Calculated properties

Calculations on the reaction O-H* + O-Ta(NMe2)4* → (O)2Ta(NMe2)3* + HNMe2 (later ligand exchange; following O-H* + Ta(NMe2)5 → O-Ta(NMe2)4* + HNMe2; the grafted Ta is bonded to two O and one OH of the surface) on monoclinic HfO<sub>2</sub>(001) bearing 7.6 bridging OH per nm² (hydroxylated) (1.06 nm² cell) with r2SCAN+rVV10 yield a calculated E<sub>gap</sub> (thin slab, incl. surface states, before reaction) of 2.98 eV and a calculated band gap E<sub>g</sub> of the thin slab with surface states at the transition-state geometry of 2.25 eV. Calculations on a complex of N replacing O and N replacing O (N<sub>O</sub>–N<sub>O</sub>) in alpha-quartz germanium(IV) oxide (#152) (charge -1, spin 1/2, about C1 symmetry, nucleus: O with 2 Ge at 1.74 to 1.76 Å, 2.88 Å from the atom with the most spin) with HSE (remark: this charge is never the stable one) yield an integrated p spin density inside the atomic PAW sphere of 0.003 electrons. Calculations on N on O's site next to N on O's site in MgO (Fm-3m) (charge -1, spin 1/2, about D2h symmetry, nucleus: O with 6 Mg at 2.05 to 2.16 Å, 3.02 Å from the atom with the most spin, mean of 4 alike) with HSE yield a ¹⁷O A-tensor eigenvalue of smallest magnitude of 2.98 MHz, an intermediate-magnitude principal value of the ¹⁷O hyperfine tensor of 3.86 MHz, a ¹⁷O HFC principal value A<sub>ii</sub> (greatest in magnitude) of 3.96 MHz and a core contribution to the ¹⁷O Fermi contact term of -0.05 MHz. Calculations on SiH<sub>3</sub>Cl on PtSi(011) (axes b < a < c), Si termination, precovered with 17.7 Pt per nm² (1.58 nm² cell) with rev-vdW-DF2 (remark: an adsorbed state may be short-lived; it may split as it lands) yield a smallest bond length between H of the adsorbate and Pt of the surface of 1.98 angstrom, a d<sub>max</sub>(Si-H) within the adsorbate of 1.53 angstrom and a Si-Cl bond length of the adsorbed species of 2.08 angstrom. Calculations on the removal of one surface atom as ZnCl2(g) on amorphous InGaZnO<sub>4</sub> with 7.7 HCl nm⁻² adsorbed on the clean surface (1.16 nm² cell) with RPBE//r2SCAN+rVV10 (remark: not checked against measurements; a rebuilt layer, which a real surface needn't reach; an upper bound; one patch of a glass that a learned potential made) yield a ΔE<sub>removal</sub> at the most favorable site found, with any ligands drawn from the surface of 0.57 eV. Calculations on F⁻-induced Ge–O bond scission in the SiGe model cluster GeH(SiH<sub>3</sub>)<sub>2</sub>-OH in water (3 further explicit waters, etchant at 1 mol/L, associative path) with r2SCAN-D4/SMD//B3LYP-D4 (remark: this method missed its lab check; in ωB97M-V/SMD it lies below a neighboring minimum, so is no barrier from that side) yield a ΔG<sub>TS2</sub> (Ge-O breaking + 2 H transfers, T = 25 °C, relative to the free reactants) of 74.5 kJ/mol. Calculations on Ir replacing Te (Ir<sub>Te</sub>) in alpha-tellurium(IV) oxide with r2SCAN with HSE06 band edges yield a zero-phonon line energy E<sub>ZPL</sub> for capture of an electron by the defect with charge 0 of 2.29 eV, a relaxation energy E<sub>rel</sub> (electron capture, initial charge 0) of 0.85 eV, a ⟨ħω⟩ (e⁻ capture, initial q = 0) of 60 meV, a lower bound on the electron–phonon coupling strength (Huang–Rhys S) for electron capture at defect charge 0 of 14.1, a classical electron capture barrier ΔE<sub>b</sub> (initial charge 0) of 0.61 eV and an emission FWHM at 300 K for electron capture in charge state 0 of 0.59 eV. Calculations on substitutional copper on the boron site in c-BN (charge -1, 1 unpaired electron, no free-carrier scattering) with HSE06 (partly with r2SCAN force constants) + T-matrix and Boltzmann transport (remark: the same calculation in r2SCAN missed its lab check on dopants that give free carriers; the defect's scattering is probably a little low; leaves out scattering by the defect's spin or reorientation; rough, as its electronic state depends on the k-points; the force constants are rough) yield a lattice thermal conductivity κ<sub>L</sub> (300 K, 1e17 defects/cm³) of 898 W/m-K, a lattice component of the thermal conductivity at 300 K with 1 × 10¹⁸ defects per cm³ of 848 W/m-K, a lattice thermal conductivity at 300 K for a defect concentration of 1 × 10¹⁹ cm⁻³ of 624 W/m-K and a lattice heat conductivity for 1 × 10²⁰ defects per cubic centimetre at 300 K of 265 W/m-K. With r²SCAN, we obtain for a complex of C replacing P and a P-on-In antisite defect (C<sub>P</sub>–P<sub>In</sub>) in InP (indium monophosphide) (charge -1, C3v symmetry, local vibrational mode: the 2nd highest of 6, 2-fold degenerate) a change in harmonic wavenumber when the defect's carbon-12 atom is replaced by carbon-13 of -13.7 cm^-1. With optB88-vdW//rev-vdW-DF2, we obtain for the reaction HCOOH* → HCOO* + H* on Ru(10-15) precovered with 1.2 dmbd per nm² (1.69 nm² cell, dmbd: 2,3-dimethylbutadiene) (remark: the same calculation in rev-vdW-DF2 missed its lab check on clean surfaces' barriers; an adsorbed state may be short-lived) an activation energy (E<sub>a</sub>) relative to the adsorbed reactant state of 0.44 eV. Calculations on a Si vacancy near the Al<sub>2</sub>O<sub>3</sub>/Si(001) interface (1.8 Å into the Si from interface 2, the lower (001) face of Si against Al2O3, at a site bonded to 4 Si) with HSE (remark: one site in one model; the defect moves or rebonds away from this site; includes a wider rearrangement of the stack; not converged with the cell's size; this method missed its lab check) yield an effective correlation energy U for defect charge q = +1 of -1.25 eV. With r²SCAN, we obtain for C_Si near the SiO<sub>2</sub>/4H-SiC polar-face interfaces (model 3) (6.4 Å into the 4H-SiC from interface 2, the C face, (000-1), of 4H-SiC against SiO2, at a site bonded to 4 C) (remark: one site in one model; shallow levels aren't counted) an equilibrium defect charge for any Fermi-level position in the band gap of 4H-SiC of 0.00 e. With GGA-PBEsol, we obtain for the band of the antisymmetric deformation of CH3 bonded to Si (2 modes per cell) at the reacting site after the step SiH3CH3(g) → SiH2CH3* + H* (at two bonded surface atoms (bare Si and bare Si)) on otherwise H-covered Si(110) (1.3 nm² cell) (remark: not checked against measurements; the product may have lower forms) an absolute IR intensity A per cell (E-field perpendicular to the surface) of 1.3 km/mol. With PBE0-D3(BJ)//ωB97X-D3(BJ), we obtain for the homogeneous gas-phase protolytic reaction between SiF(OH)<sub>3</sub> and H<sub>2</sub>O producing Si(OH)<sub>4</sub> and HF a ΔH of reaction at 298 K of 37.3 kJ/mol. With r2SCAN-D4/SMD//B3LYP-D4, we obtain for the aqueous oxidation of the Ge-Si bond of Ge(SiH3)3-SiH3 (a cluster model of SiGe) by H2O2 with HF (3 further explicit waters, etchant at 1 mol/L, its parts already together, multistep oxidation) (remark: this method missed its lab check; in ωB97M-V/SMD it lies below a neighboring minimum, so is no barrier from that side) a free energy of TS1 with respect to the isolated reactants at 25 °C (Si–O formation with 2 H transfers) of 83.2 kJ/mol. With r2SCAN+rVV10, we obtain for the reaction O-GaEt2* → O-Ga(CH2CH2)* + C2H6 (hydrogen transfer between ligands; following O-H* + GaEt3 → O-GaEt2* + C2H6; the grafted Ga is bonded to one O and one OH of the surface) on alpha-cristobalite SiO<sub>2</sub> (101) surface, single silanol coverage 4.9 /nm² (1.63 nm² cell) a new Ga-C bond length in the product of 1.97 angstrom.